Calculated properties

DFT-r2SCAN run on cubic CaCu₃O₄ in Pm-3n, No. 223 finished: bulk modulus K = 168 GPa